{"formula": "PdAu2", "sg": "Cmcm", "case": "(001) surface, 8.2 Å film", "xc": "PET-OMat-S (machine-learned potential)", "E_surf [J/m2]": 1.12}
{"formula": "(010) TiNbO₄ surface", "sg": "Cmmm", "case": "slab thickness = 3.4 Å", "xc": "WC", "DOS within ~0.2 eV of E_F [states/eV per atom]": 0.581}
{"formula": "(001) CaI₂ surface", "sg": "Pnnm", "case": "slab thickness = 11.4 Å", "xc": "r²SCAN", "E_vac − E_CBM [eV]": 2.25}
{"formula": "FeCoP", "sg": "Pnma", "case": "(001) surface, 9.7 Å film", "xc": "PBEsol", "vacuum work function [eV]": 4.63}
{"formula": "(100) ordered Ga₀.₄Al₀.₆P₀.₄As₀.₆ surface", "sg": "Imm2", "case": "slab thickness = 8.0 Å", "xc": "PBE", "average nearest-neighbor distance [Å]": 2.391, "distance between the top and bottom atomic planes of the slab [Å]": 6.601, "shortest nearest-neighbor distance [Å]": 2.342}
{"formula": "Si₃GeSn₂", "sg": "P3m1", "xc": "PBE+SOC", "DOS within ~0.4 eV of E_F [states/eV per atom]": 0.045}
{"formula": "(112̄0) B₃As₂Sb surface", "sg": "P3m1", "case": "slab thickness = 7.0 Å", "xc": "revTPSS", "remark": "doubtful: it includes the strain energy of another functional's geometry", "E_surf [J/m2]": 1.23}
{"formula": "Cd₂ZnCl₆", "sg": "C2/m", "xc": "PBE+D3(BJ)", "formation energy [eV per atom]": -1.21}
{"formula": "Lu₂ScTaO₇", "sg": "Ama2", "xc": "WC", "remark": "doubtful: it includes the strain energy of another functional's geometry", "enthalpy of mixing ΔH_mix from the C2221 end members Lu₃TaO₇ and Sc₃TaO₇ [meV atom⁻¹]": -14.41}
{"formula": "beta-HfNI", "case": "sheet, layer number N = 1", "xc": "PBE+D3(BJ)", "cleavage energy [J/m2]": 0.36}
{"formula": "wolframite-type ScTaO₄", "xc": "r²SCAN", "remark": "doubtful: it includes the strain energy of another functional's geometry", "formation energy [eV per atom]": -3.51}
{"formula": "Hf₂ZrSnO₈", "sg": "Immm", "xc": "PBEsol", "mean interatomic distance between zirconium and its 6 nearest neighbouring atoms [Å]": 2.097}
{"formula": "ordered Na₁.₅Li₀.₅CO₃", "sg": "Cm", "xc": "r²SCAN", "remark": "doubtful", "directional harmonic mean hole mass ⟨1/m_h*⟩⁻¹ [m0]": 2.994}
{"formula": "PtSSe", "sg": "P2₁/m", "case": "neutral point defect Va_Se, 24-atom supercell, referenced to the pure elements", "xc": "PBE+D3(BJ)", "E_form [eV]": 2.17}
{"formula": "ordered Cd₀.₅Hg₀.₅Te", "sg": "P4̄m2", "xc": "AM05", "enthalpy of mixing ΔH_mix from the F4̄3m end members HgTe and CdTe [meV atom⁻¹]": 4.763}
{"formula": "r-BN", "sg": "R3m", "case": "sheet, 4 layers", "xc": "r²SCAN+rVV10", "electron effective mass m* [m0]": 0.47}
{"formula": "(112̄0) ordered Sc₀.₅Ga₀.₅N surface", "sg": "P3m1", "case": "slab thickness = 5.0 Å", "xc": "LAK", "remark": "doubtful: it includes the strain energy of another functional's geometry", "E_surf [J/m2]": 1.60}
{"formula": "In2SeS", "sg": "P-3m1", "case": "sheet, 3 layers", "xc": "r²SCAN+D4", "remark": "doubtful", "VBM depth below vacuum [eV]": 5.92}
{"formula": "ordered Si₀.₅Ge₀.₅", "sg": "I4̄m2", "case": "point defect As_Ge (next to 2 Ge and 2 Si), doped with 16.7% arsenic", "xc": "optB88-vdW", "computed max. energy gap near E_F [eV]": 0.521, "computed E_LUMO − E_HOMO [eV]": 0.000, "measured": "Si0.5Ge0.5 (alloy, amorphous): optical gap 1.43 eV (film, hydrogenated a-Si,Ge:H, about 50 at.% Ge, magnetron sputtered, Tauc plot)"}
{"formula": "K4NaCl5", "sg": "C2/m", "case": "(100) surface, 19.1 Å film", "xc": "PBE+D3(BJ)", "remark": "doubtful: it includes the strain energy of another functional's geometry", "E_surf [J/m2]": 0.47}
{"formula": "GaVSe₄", "sg": "I4̄", "case": "point defect Cd_Ga, doped with 12.5% cadmium", "xc": "PBEsol", "computed E_LUMO − E_HOMO [eV]": 0.000}
{"formula": "(010) KSb surface", "sg": "P2₁/c", "case": "slab thickness = 14.2 Å", "xc": "PBE+D3", "computed energy gap [eV]": 0.00, "measured": "bulk KSb (P21/c): band gap 0.9 eV"}
{"formula": "(101̄0) SnC surface", "sg": "P6₃mc", "case": "hydrogen-terminated film, 12.3 Å thick", "xc": "PBE", "remark": "doubtful: it includes the strain energy of another functional's geometry", "E_surf with the bulk solid and H₂ molecules as reference states [J/m2]": -0.186}
{"formula": "(010) ordered Mg₀.₅Zn₀.₅O surface", "sg": "Cm", "case": "slab thickness = 4.9 Å", "xc": "r²SCAN", "average nearest-neighbor distance [Å]": 1.900, "distance between the top and bottom atomic planes of the slab [Å]": 3.261, "shortest nearest-neighbor distance [Å]": 1.859}
{"formula": "TaWC", "sg": "P3m1", "xc": "PBE", "DOS within ~0.2 eV of E_F [states/eV per atom]": 0.322, "⟨v_F⟩ [10⁵ m/s]": 6.823}
{"formula": "cubic SrTiO₃", "sg": "Pm3̄m", "case": "point defect N_O, sublattice concentration 1/24", "xc": "SevenNet-0+D3(BJ) (machine-learned potential)", "ΔE_sub [eV]": 4.76}
{"formula": "BaLi2GeS4", "sg": "I-42m", "xc": "PBE", "atomic volume [Å3/atom]": 22.9}
{"formula": "SnSi₂CGe₂", "sg": "P3m1", "xc": "PET-OMat-S (machine-learned potential)", "softest optical mode frequency at q = 0 (negative if unstable) [cm^-1]": 63.90}
{"formula": "(101) ordered Ca₂Si₀.₅Ge₀.₅ surface", "sg": "P4/mmm", "case": "slab thickness = 16.4 Å", "xc": "PBE0@PBE", "computed minimum direct band gap [eV]": 1.832}
{"formula": "C54 TiSi2", "sg": "Fddd", "case": "(100) surface, 4.8 Å film", "xc": "PBEsol", "E_surf [J/m2]": 2.23}
{"formula": "beta-ThNi2P2", "case": "substitutional Ba impurity at the Th site, Ba doping level: 12.5%", "xc": "r²SCAN+rVV10", "DOS within ~0.4 eV of E_F [states/eV per atom]": 0.389}
{"formula": "Heusler FeCo2Ge", "sg": "Fm-3m", "xc": "SCAN", "remark": "doubtful", "DOS within ~0.4 eV of E_F [states/eV per atom]": 0.242, "spin polarization P close to the Fermi level [%]": 23.84}